First-principles data

* β-Si$_{3}$N$_{4}$ in P6$_{3}$/m, #176, point defect N$_{Si}$, charge +2, spin 1/2, about Cs symmetry, nucleus: Si with 4 N at 1.72 to 1.73 Å, 1.72 Å from the atom with the most spin, the higher in isotropic coupling's size of 2 such: PBEsol on HSE06 geometries (remark: the isotropic part lacks core polarization) isotropic ²⁹Si hyperfine parameter A$_{iso}$ 25.9 MHz, ²⁹Si anisotropic hyperfine parameter b (with A∥ = a + 2b) 0.66 MHz
* initially clean amorphous Al$_{2}$O$_{3}$ after adsorption of 7.2 HCl/nm², removal of one surface atom as AlCl3(g), 1.11 nm² surface cell: HSE06//r2SCAN+rVV10 (remark: not checked against measurements; a rebuilt layer, which a real surface needn't reach; an upper bound; one patch of a glass that a learned potential made) energy cost of removal at the easiest site found, with any ligands abstracted from the surface 1.53 eV
* Ru in P6$_{3}$/mmc, #194, free-standing (10$\bar{1}$0) nanofilm (thickness 1.17 nm), ordered oxygen adlayer of 8.7 atoms per nm² on top of a slab of 10 atomic layers, each face cut at a plane of ruthenium 0.78 Å above the next plane: r2SCAN (remark: this method missed its lab check on elements' work functions; magnetic here, unlike the bulk, perhaps spuriously) work function Φ averaged over both faces 5.29 eV
* a free-standing (001) film of 6 cation layers cut from α-PbO2-type (Pbcn) GeO2, indexed on a 4.3 × 5.3 × 4.8 Å cell, bare: r2SCAN+rVV10 (remark: not checked against measurements; the k-mesh can miss a band edge) bulk-referenced electron affinity (average of the two surfaces) 5.33 eV
* product complex for the gas-phase silylation reaction HfF$_{4}$ + SiH$_{2}$Cl$_{2}$ → Hf(SiHCl$_{2}$)F$_{3}$ + HF, calculated as a singlet: ωB97M-V//ωB97X-D3(BJ) (remark: not checked against measurements) H$_{rel}$ (298 K, separated reactants as zero) 155.9 kJ/mol
* splitting of surface-bound PF into adsorbed fluorine and phosphorus atoms on Si-terminated CoSi$_{2}$(111): harmonic transition-state theory on r2SCAN+rVV10//rev-vdW-DF2 (remark: the same calculation in rev-vdW-DF2 missed its lab check on barriers) log10(k$_{1}$/s⁻¹), forward step, T = 200 °C 8.0, log10(k$_{1}$/s⁻¹), forward step, T = 300 °C 8.8, log10(k$_{1}$/s⁻¹), forward step, T = 400 °C 9.4, 300 °C reverse rate constant per site at unit coverages, log10(k/s⁻¹) 3.1
* CdI2-type HfS$_{2}$, point defect Nb$_{Hf}$, chemical potentials referenced to the elemental phases: r2SCAN+rVV10 with HSE06 band edges (remark: not checked against measurements) defect formation energy E^f for a mid-gap Fermi level 2.23 eV, q minimizing the formation energy E$_{f}$(q) at E$_{F}$ = E$_{g}$/2 above the VBM 1 e
* gas-phase reaction Cu(nacnac)(SMe2) → Cu(nacnac) + Me2S, nacnac: N,N'-dimethyl-2,4-pentanediiminato: a collision-limit estimate on CCSD(T)//PBE0-D3(BJ) (remark: not checked against measurements) log10 k$_{∞}$ (s⁻¹), upper bound, 200 °C 8.0, log10 k$_{∞}$ (s⁻¹), upper bound, 300 °C 9.8, log10 k$_{∞}$ (s⁻¹), upper bound, 400 °C 11.0
* amorphous 1:4:1 indium-gallium-zinc oxide, O atom (neighbours Ga at 1.86 Å (which has 4 O), In at 2.06 Å (5 O), In at 2.15 Å (5 O)), sample 1, generated by quenching, no defect introduced: LAK ΔSCF on r2SCAN geometries (remark: not checked against measurements; a learned potential made the glass) O 1s core-level shift (CLS) from the mean O binding energy in the pristine film -0.03 eV
* adsorbed Al atom on Al-terminated RuAl(100) (CsCl structure), without reconstruction, thermodynamically most stable termination: r2SCAN (remark: not checked against measurements; uses lower magnetic states in which it wasn't relaxed) frequency factor from Vineyard theory 1.1 THz, TS imaginary frequency (magnitude) 1.6 THz
* GaN, (F$_{i}$–F$_{N}$) defect complex, charge +1, atom: Ga with 3 N at 1.90 to 1.91 Å and 1 F at 1.93 Å, 1.9 Å from the defect: r2SCAN QTAIM atomic charge of Ga in the ground state 1.66 e, Ga Bader charge variation ΔQ with respect to the perfect lattice 0.05 e
* zinc-blende InAs in F-43m, vanadium (V, which isn't a vacancy) on In's site: r2SCAN+rVV10 N$_{unpaired}$ (q = 0) 2, m$_{loc}$(V), q = 0, PAW-sphere projection 1.96 μB
* a free-standing (111) film of 5 cation layers cut from polar orthorhombic (Pca21) Hf0.5Zr0.5O2, polar axis c, Hf and Zr in alternate planes, with 4 × (O replaced by 2 F) on each face per 45 Å² cell: r2SCAN+rVV10 (remark: not checked against measurements) CN_eff (cation layer 1 from the polarization's positive face) 6.5, CN_eff (cation layer 2 from the polarization's positive face) 6.6, CN_eff (cation layer 3 from the polarization's positive face) 6.6, CN_eff (cation layer 4 from the polarization's positive face) 6.3, CN_eff (cation layer 5 from the polarization's positive face) 6.6
* Ru–Cs pair (neutral atoms, isolated), lowest-energy electronic solution found, vs. two non-interacting atoms: scalar-relativistic ωB97M-V (remark: not checked against measurements) two-body interaction energy at 0.35 Å separation 8994.0 eV, two-body interaction energy at 0.4 Å separation 6216.6 eV, two-body interaction energy at 0.45 Å separation 4493.7 eV, two-body interaction energy at 0.5 Å separation 3336.4 eV, two-body interaction energy at 0.6 Å separation 1898.4 eV, two-body interaction energy at 0.7 Å separation 1099.3 eV
* Ru(Me-amd) adsorbed on Ru/Si-terminated CsCl-type RuSi(110), Me-amd: N,N'-dimethylacetamidinate: optB88-vdW//rev-vdW-DF2 (remark: the same calculation in rev-vdW-DF2 missed its lab check) formation energy referenced to solid Ru and gas-phase CH$_{4}$, NH$_{3}$ and H$_{2}$ 4.53 eV
* an N vacancy near the interface of SiO2 on Si3N4, 3.1 Å into the amorphous Si3N4 from interface 1, at a site bonded to 3 Si: HSE06 (remark: one site in one model; this method missed its lab check) isotropic Si-29 hyperfine coupling constant of the atom with the largest spin density, charge state 0 -799.0 MHz
* monoclinic HfO2 in P21/c, interstitial Au, net spin 1 μB at charge +2 and 0 μB at charge +1: r2SCAN (remark: one charge is never the lowest (negative U); the host also self-traps holes; such energies were too low in their lab check) E$_{opt}$ (vertical), hole photoionization to the valence band from charge +2 3.05 eV
* amorphous indium zinc oxide with an atomic In:Zn ratio of 1:3, Zn atom (bonded to 4 O; 3.57 Å from the defect) at an O vacancy holding one H (charge -1; as H on metal; the missing O was bonded to 1 In and 3 Zn; nearest metals Zn at 2.0 Å, Zn at 2.1 Å, Zn at 2.4 Å, In at 2.5 Å and Zn at 3.1 Å): r2SCAN (remark: such values missed their lab check; a learned potential made the glass; it may ionize in a larger cell; metals trap two of the electrons, and in HSE06 such forms are almost never as stable as charge +1; includes a lasting rearrangement of the glass) ⁶⁷Zn quadrupole coupling constant (C_Q) 42.0 MHz, EFG tensor asymmetry 0.28
* Ga on Se's site in free-standing monolayer 2H-WSe2: HSE06 (remark: such values missed their lab check) (1+/0) defect level above the top of the valence band 0.55 eV, (1+/0) defect level below the bottom of the conduction band 1.53 eV, ε(+1/0) − E$_{vac}$ -4.93 eV, (0/1-) defect level above the top of the valence band 1.13 eV, (0/1-) defect level below the bottom of the conduction band 0.94 eV, ε(0/-1) − E$_{vac}$ -4.34 eV
* 1,2,4-triazole adsorbed on α-cristobalite SiO2(101) with 2.4 OSiMe3 and 2.4 OH per nm², molecular adsorbate, areal density 0.61 nm⁻²: RPBE-D3//r2SCAN+rVV10 (remark: not checked against measurements; distant slab atoms move, so it may depend on the cell's size; one of several forms of this termination) adsorption energy, defined as E(adsorbate/surface) − E(surface) − E(free adsorbate) -0.77 eV
* reaction Ir(EtCp)(cod)* → Ir(cyclo[C(CHCH3)CHCHCHCH])(cod)* + H* on Ir(111) precovered with 3.7 NH per nm², 1.61 nm² cell, cod: 1,5-cyclooctadiene: rev-vdW-DF2 (remark: the search may have missed a lower arrangement of the layer) r(C···H) of the scissile bond in the transition structure 1.46 angstrom, magnitude of the imaginary frequency at the transition state in the rigid-slab approximation 845 cm-1, net Bader charge of the adsorbate at the transition state 0.14 e, ZPVE correction to the forward barrier height -0.20 eV
* dissociative electron attachment to gas-phase NbO(OH) yielding Nb(OH)⁻ + O: B2GP-PLYP-D3(BJ)//ωB97X-D3(BJ) (remark: not checked against measurements) thermochemical reaction threshold ΔE(0 K) 7.03 eV
* Hf$_{0.5}$Zr$_{0.5}$O$_{2}$:Y (Pca2₁, 6.25% cation-site substitution, 1.56% of O sites vacant for charge balance), (111) epitaxial film, biaxial strain of -3%, alloy modelled by one Hf$_{15}$Zr$_{15}$Y$_{2}$O$_{63}$ SQS, spatially uniform switching via a tetragonal structure: r2SCAN+rVV10 anion switching displacement relative to the cations (mean) 0.552 angstrom, Z* of an anion averaged over its travel -1.97 e
* CrB-type ZrAl in Cmcm, #63, (001) surface orientation, [100] transport direction, no grain boundaries, purely diffuse surface scattering: r2SCAN + a Boltzmann size-effect model (remark: not checked against measurements; its bulk resistivity comes from a calculation that missed its lab check) electrical resistivity as a 5 nm thin film at 295 K 21.2 uOhm cm, electrical resistivity as a 10 nm thin film at 295 K 19.1 uOhm cm, electrical resistivity as a 20 nm thin film at 295 K 18.1 uOhm cm
* clean ruthenium (0001) versus OH-terminated amorphous SiO$_{2}$ (4.1 OH/nm²), initial uptake of tricarbonyl(trimethylenemethane)ruthenium after the inhibitor N,N-dimethylaniline (100 Pa; a layer with a one-molecule gap in each cell wherever it stays), precursor pressure at the surface 10 Pa: transition-state theory on rev-vdW-DF2//r2SCAN+rVV10 (no better than guessing on published processes) (remark: this method missed its lab check on sticking probabilities; first steps on ideal surfaces, not a film's selectivity; one patch of a glass that a learned potential made; the limits are for a further step that takes 1 s or no time; the reference surface relaxed to a lower form; the slab has a lower form; this approach missed its lab check on selectivity; uptake on Ru(0001) may be too high) minimum log10 ratio of the uptake rate on Ru(0001) to that on SiO$_{2}$ at 250 °C 7.9, minimum log10 ratio of the uptake rate on Ru(0001) to that on SiO$_{2}$ at 350 °C 7.5, upper limit of log10(R_Ru(0001)/R_SiO$_{2}$) for uptake at 250 °C 10.3, upper limit of log10(R_Ru(0001)/R_SiO$_{2}$) for uptake at 350 °C 11.6
* K–Nb pair (neutral atoms, isolated), head-on impact, CM-frame energies, lowest electronic state obtained: scalar-relativistic PBE0 (remark: not checked against measurements) apsis of the collision at 1000 eV 0.561 angstrom, apsis of the collision at 3000 eV 0.3839 angstrom
* gas-phase dissociation tBuCOOH⁺ → tBu⁺ + HOCO, parent molecule: pivalic acid: ωB97M-V//ωB97X-D3(BJ) (remark: not checked against measurements) fragmentation energy at 0 K 0.64 eV
* the gas-phase dissociation Pt(acac) → Pt + acac, acac: acetylacetonato: B2GP-PLYP-D3(BJ)//ωB97X-D3(BJ) (remark: not checked against measurements; a ground state's spin is unsure) dissociation energy at 0 K 2.96 eV
* CCN* dissociation to C2* + N* on Ni-terminated δ-Ni$_{2}$Si(100) (cell axes ordered b < a < c): r2SCAN+rVV10//rev-vdW-DF2 (remark: the same calculation in rev-vdW-DF2 missed its lab check) E$_{a}$ from the adsorbed reactant 1.70 eV
* Sc-doped rutile TiO$_{2}$ with 2 Sc replacing Ti and 1 O vacancy per 12 formula units, lowest arrangement found, stress-free, space group Pm, the ideal rutile cell's axes a ≤ b, single domain at 0 K and fixed strain: LDA (remark: the same calculation in r2SCAN+rVV10 missed its lab check; the rutile cell can't hold a distortion that may lower it; seems to include a switch that may be irreversible; the cell is polar, so this may be a frozen ferroelectric's response; undoped rutile TiO2 comes out much too soft) dielectric constant along c between fields of ±1 MV/cm 149, induced polarization P$_{ind}$ at E = 1 MV/cm (along c, stiffer polarity) 6.91 μC/cm², energy storage density at 1 MV/cm in the stiffer direction along the c axis 3.17 J/cm³, ΔP$_{c}$ at 1 MV/cm (E ∥ c, softer sense) 19.33 μC/cm², capacitive energy density at a c-axis field of 1 MV/cm (dielectrically softer polarity) 7.55 J/cm³
* 4H-SiC in P63mc, interstitial Ir, net spin 1 μB at charge 0 and 0 μB at charge -1: HISS (remark: such barriers missed their lab check, and real ones can be far lower) electron capture barrier E$_{b}$ (classical, CCD, initial charge state q = 0) 0.36 eV, Marcus electron-capture barrier, q = 0 0.17 eV, hole capture barrier from Marcus theory (initial charge state -1) 1.03 eV
* amorphous Na$_{2}$Si$_{2}$O$_{5}$ with one added Ag atom, defect charge +1, ensemble average over cells: r2SCAN+rVV10 on r2SCAN geometries (remark: not checked against measurements; a learned potential made the glass) migration barrier over 10 Å from the lowest-energy site 1.11 eV